Simulation summary

At the r²SCAN level, the P–P complex (P_{N}–P_{N}) in hexagonal gallium(III) nitride (charge 0, Cs symmetry) shows a mean distance from P to 4 Ga neighbours (for the defect's P) of 2.196 Å and a net spin moment of 0 μB.